First-principles data

| Crystal | Method | Shortest interatomic distance across the interface [Å] | Interface dipole potential step ΔV [eV] |
|---|---|---|---|
| tetragonal FePt(001)/B1 MgO(100) | r2SCAN+rVV10 | 2.59 | 1.33 |
| face-centered cubic Au(111)/cubic Cs2TeCl6(111), fit 2 | r2SCAN+rVV10 | 3.19 | 0.889 |